DFT results

Compound; Space group; System; Theory; Remark; Result
clean W(110) surface; -; "surface W atom (bonded to 10 W, and to F and Cl of the adsorbate; 0.1 Å above the adsorbate-free surface's top heavy atom) beside reacted ClF3 (split into Cl (on W) and 3 × F (on W)), coverage 0.88 per nm²"; r2SCAN on r2SCAN+rVV10 geometries; other products may be lower; "Bader charge of W (ground state) 0.24 e; Bader charge of W (with the core hole, counting its charge) -0.28 e"
2H-WSe2; P63/mmc; interstitial hydrogen atom (H(i)), 2H polytype, at the measured lattice, charge +1, atom: W with 1 H at 1.91 Å and 6 Se at 2.52 to 2.55 Å, 1.9 Å from the defect; r²SCAN; -; "Bader charge of W (ground state) 1.16 e; change in the Bader charge of W (from the perfect crystal) 0.08 e"